DFT results

low-density a-InGaZnO<sub>4</sub> (ρ = 4.75 g/cm³), O atom (bonded to 2 In and 1 Zn at 1.89 to 2.07 Å), defect-free, melt-quenched sample 4
functional: r2SCAN with semicore states
remark: such values missed their lab check; a learned potential made the glass
¹⁷O QCC (C_Q): 5.08 MHz

a-In-Zn-O (cation ratio In:Zn = 1:1), O atom (bonded to 1 In and 2 Zn; 2.82 Å from the defect) at an O vacancy holding one H (charge -1; as H on metal; the missing O was bonded to 2 In and 1 Zn; nearest metals In at 1.9 Å, Zn at 2.1 Å, In at 2.2 Å, In at 3.2 Å and Zn at 3.6 Å)
functional: HSE06 on r2SCAN geometries
remark: such values missed their lab check; a learned potential made the glass; the structure isn't a minimum in HSE06; it may ionize in a larger cell; metals trap two of the electrons, and in HSE06 such forms are almost never as stable as charge +1
¹⁷O QCC (C_Q): 4.50 MHz